At the DFT (PBEsol) level, tetragonal Al2Co (I41/amd, tetragonal) shows an average DOS within approximately ±0.2 eV of the Fermi level of 0.587 states/eV per atom.
At the DFT (PBEsol) level, monoclinic AlAs3GaIn4N3 (Cm, monoclinic) (at 15 GPa) (remark: doubtful: the average over energy may be far from the value at the Fermi level itself, and can even change the other way) shows an average DOS within approximately ±0.4 eV of the Fermi level of 0.235 states/eV per atom.
According to DFT (PBEsol), tetragonal HgK2SiTe4 (I-42m, tetragonal) (+1.5% uniaxial strain along [001]) has an average electron effective mass of 0.30 m_e.
According to DFT (PBEsol), YScC3N6 (Cm) has a V/N of 11.6 Å³ per atom.
At the r2SCAN meta-GGA level, orthorhombic Ag4Au3 (Immm, orthorhombic) shows an E_f of -0.07 eV per atom.
At the DFT (PBEsol) level, cubic Fe4InTi (F-43m, cubic) (remark: doubtful) shows a bulk elastic modulus of 178 GPa.
In experiments on MgBi2O6 (P42/mnm), the band gap is 1.8 eV (approximate, n-type conducting). According to DFT (PBEsol), MgBi2O6 (P-421m) has a computed energy band gap of 0.00 eV.
According to MVS, trigonal Ba3HfO9Sc2 (P-3m1, trigonal) (+1% biaxial strain in the (0001) plane, other dimensions held) has an average DOS within approximately ±0.4 eV of the Fermi level of 0.805 states/eV per atom.
According to r2SCAN meta-GGA, monoclinic Co2MoNiSi5 (Cm, monoclinic) (-0.5% uniaxial strain along [001]) has a strain-induced change in total energy of 0.253 meV per atom and a σ_uniaxial (tensile > 0) of -1.219 GPa.
According to EAM (force field), orthorhombic Al6Ni5 (Immm, orthorhombic) (+1% biaxial strain in the (001) plane) has a strain-induced change in total energy of 2.050 meV per atom and a mean biaxial stress (tension positive) of 2.609 GPa.
According to DFT (PBEsol), rhombohedral Pb5S3SeTe (R3m, rhombohedral) (remark: doubtful: the gap is so narrow that the bands may be inverted) has a direction-averaged hole mass m_h (harmonic mean) of 0.108 m_e.
At the rMS-RPBEl level, Hf4ZrSSe9 (Cm) (remark: doubtful: it includes the strain energy of another functional's geometry) shows an E_f of -1.31 eV per atom.
According to r2SCAN meta-GGA, orthorhombic Cu4GaInZr10 (Cmmm, orthorhombic) (at 10 GPa) has a lattice constant a of 5.965 Å, a b-axis lattice constant of 16.03 Å, a c lattice constant of 5.964 Å, a calculated density of 7.869 g/cm^3, a mean nearest-neighbor separation of 2.819 Å and a minimum distance from Ga to its nearest neighbors of 2.982 Å.
According to r2SCAN+D3(BJ), Ti4S4Se3Te (P3m1) (on the lattice of Hf4S4Se3Te) has a mean nearest-neighbor separation of 2.539 Å and a mean bond length between the Ti site and its 6 nearest neighbours of 2.563 Å.
At the RS-DDH level, monoclinic I2OS (P21/m, monoclinic) (on the lattice of SOBr2) shows a computed E_g^dir of 1.454 eV.
According to SevenNet-0 (machine-learned potential), hexagonal Hf4MgN2Te (P-6m2, hexagonal) has a V/N of 17.2 Å³ per atom.
In the lab, Fe0.25Ni0.75 (Pm-3m) shows a saturation moment per atom of 1.22 μB (single crystal, 300 K, atomically ordered, volume magnetization). At the HSE03 level, tetragonal FeNi3 (I4/mmm, tetragonal) shows a net magnetic moment μ of 1.41 μ_B/atom.
According to SevenNet-l3i5 (machine-learned potential), CaBi2TiO6 (R3) (at 8 GPa) has a V/N of 13.4 Å³ per atom.
According to r2SCAN+SOC, rhombohedral CoNi2PdSi8 (R-3m, rhombohedral) (at 6 GPa) has an average DOS within approximately ±0.4 eV of the Fermi level of 0.197 states/eV per atom.
At the DFT (PBEsol) level, Zn6SSeTe4 (Cm) shows a lattice constant a of 15.90 Å, a b-axis lattice constant of 4.239 Å, a c lattice constant of 9.652 Å, a calculated density of 5.379 g/cm^3, a mean nearest-neighbor separation of 2.483 Å and a ∠(a, c) of the conventional cell of 105.8 deg.
According to SOGGA11, tetragonal Bi2Ca5O2 (P4/mmm, tetragonal) has a computed E_g^dir of 1.121 eV.
According to AM05, hexagonal Fe7Mo (P-6m2, hexagonal) (remark: doubtful: it includes the strain energy of another functional's geometry) has an E_f of 0.01 eV per atom.
According to PBEsol+DMFT, tetragonal Co2Fe5Mn (I4/mmm, tetragonal) has a largest long-lived d-shell local moment in the paramagnetic state of 2.179 μB and a highest instantaneous on-site magnetic moment of the d electrons of 2.833 μB.
According to GW (G0W0@r2SCAN), rhombohedral AgCNO (R3m, rhombohedral) has a computed E_g^dir of 4.109 eV.